DFT results

compound & symmetry & case & theory & remark & result & lab value \\
\hline
PbSiGe2 & P-4m2 & on the lattice of SnSiGe2 & PBEsol & without LO-TO splitting & highest zone-center phonon 370 cm-1 & - \\
TiNiCuAl & P4mm & - & LAK & - & density of states within about 0.2 eV of the Fermi level 0.572 states/eV per atom; mean Fermi velocity 4.231 10⁵ m/s; spin polarisation near the Fermi level 18.79 %; largest spin moment on one atom 0.643 μB & - \\
Ge$_{6}$SSe$_{3}$Te$_{2}$ & Cm & - & r2SCAN & - & shear modulus (Hill average) 20.80 GPa; Young's modulus (Hill average) 51.12 GPa; Poisson's ratio (Hill average) 0.229; longitudinal speed of sound in a polycrystal 3.331 km/s; transverse speed of sound in a polycrystal 1.975 km/s & - \\
InCl & Cmcm & - & PBEsol & - & density 4.524 g/cm³; mean distance to the nearest neighbour 2.826 Å; lattice constant a 4.247 Å; lattice constant b 11.90 Å; lattice constant c 4.366 Å; mean distance from the Cl site to its 5 nearest neighbours 3.043 Å & density = 4.18 g/cm³ (red form) \\